First-principles data

Ba2YPtO6 (Fm-3m)
functional: r²SCAN
sizes of spin moments (with spin-orbit coupling, Pt): 0.14 μB
net spin moment (with spin-orbit coupling): 0.39 μB per formula unit

Sr2SnRuO6 (Fm-3m, No. 225)
functional: r²SCAN
sizes of spin moments (with spin-orbit coupling, Ru): 1.08 μB

ScHfTi2Sb2 (I4mm, No. 107)
functional: r²SCAN
sizes of spin moments (with spin-orbit coupling, Ti): 0.76 μB

NpFeCoP2 (I-4m2, No. 119)
functional: r²SCAN
sizes of spin moments (with spin-orbit coupling, Np): 3.47 μB
sizes of spin moments (with spin-orbit coupling, Fe): 0.28 μB
sizes of spin moments (with spin-orbit coupling, Co): 0.22 μB

CsK2NpO4 (C2/m, No. 12)
functional: r²SCAN
sizes of spin moments (with spin-orbit coupling, Np): 1.61 μB
net spin moment (with spin-orbit coupling): 1.90 μB per formula unit

SrCuHg2F8 (P-1, No. 2)
functional: r²SCAN
sizes of spin moments (with spin-orbit coupling, Cu): 0.75 μB
net spin moment (with spin-orbit coupling): 1.00 μB per formula unit

Na3Am2(BO3)3 (Amm2, No. 38)
functional: r²SCAN
sizes of spin moments (with spin-orbit coupling, Am): 5.32 μB
net spin moment (with spin-orbit coupling): 0.07 μB per formula unit

Tl4AgNp3O12 (Im-3m, No. 229)
functional: r2SCAN+U
sizes of spin moments (with spin-orbit coupling, Ag): 0.20 μB
sizes of spin moments (with spin-orbit coupling, Np): 0.97 μB

MgCoSnF6 (P312)
functional: r2SCAN+U
sizes of spin moments (with spin-orbit coupling, Co): 2.64 μB

Y2CoIr2 (Immm, No. 71)
functional: r²SCAN
sizes of spin moments (with spin-orbit coupling, Co): 1.96 μB
sizes of spin moments (with spin-orbit coupling, Ir): 0.22 μB

Al2AmSe4 (Cccm, No. 66)
functional: r2SCAN+rVV10
sizes of spin moments (with spin-orbit coupling, Am): 6.52 μB
net spin moment (with spin-orbit coupling): 6.87 μB per formula unit

La5NiTe2 (Pbam, No. 55)
functional: r2SCAN+rVV10
sizes of spin moments (with spin-orbit coupling, Ni): 0.25 μB
net spin moment (with spin-orbit coupling): 1.77 μB per formula unit

HfCrGa5 (P4/mmm, No. 123)
functional: r²SCAN
sizes of spin moments (with spin-orbit coupling, Cr): 2.60 μB

BaCuPuTe4 (P21/m)
functional: r2SCAN+rVV10
sizes of spin moments (with spin-orbit coupling, Pu): 4.66 μB

HfNbV4 (F-43m, No. 216)
functional: r²SCAN
sizes of spin moments (with spin-orbit coupling, V): 0.27 μB
net spin moment (with spin-orbit coupling): 1.76 μB per formula unit

Cr2NiIr (Pmm2, No. 25)
functional: r²SCAN
sizes of spin moments (with spin-orbit coupling, Cr): 2.63 μB

RaPaO3 (Pnma)
functional: r²SCAN
sizes of spin moments (with spin-orbit coupling, Pa): 0.72 μB

Rb2Pu3O8(SeO3)2 (P-1)
functional: r2SCAN+U
sizes of spin moments (with spin-orbit coupling, Pu): 1.55 μB
net spin moment (with spin-orbit coupling): 5.61 μB per formula unit

La3Cu2AmO8 (P4mm)
functional: r²SCAN
sizes of spin moments (with spin-orbit coupling, Am): 4.91 μB
net spin moment (with spin-orbit coupling): 5.20 μB per formula unit

KAmAsS4 (P2_1/m, No. 11)
functional: r2SCAN+rVV10
sizes of spin moments (with spin-orbit coupling, Am): 6.17 μB

Cr4GeTe8 (F-43m, No. 216)
functional: r2SCAN+rVV10
sizes of spin moments (with spin-orbit coupling, Cr): 3.11 μB
sizes of spin moments (with spin-orbit coupling, Te): 0.15 μB
net spin moment (with spin-orbit coupling): 11.56 μB per formula unit

Sr2InUS6 (R3, No. 146)
functional: r2SCAN+rVV10
sizes of spin moments (with spin-orbit coupling, U): 1.07 μB

Cs3Sr2US6 (C2/m, No. 12)
functional: r2SCAN+rVV10
sizes of spin moments (with spin-orbit coupling, U): 1.10 μB
net spin moment (with spin-orbit coupling): 0.93 μB per formula unit

Ni14IrCu (Amm2, No. 38)
functional: r²SCAN
sizes of spin moments (with spin-orbit coupling, Ir): 0.59 μB
net spin moment (with spin-orbit coupling): 10.87 μB per formula unit